Calculated properties

According to PBEsol on HSE06 geometries, the (Fe_Ga + Zn_Ga) complex in GaN (gallium nitride) (charge -1, spin 5/2, about Cs symmetry, nucleus: Ga with 4 N at 1.91 to 1.96 Å, 3.19 Å from the atom with the most spin, mean of 2 alike) has an e²qQ/h for ⁶⁹Ga of -10.6 MHz and a N↑ − N↓ in the atom's Voronoi cell of 0.013 electrons.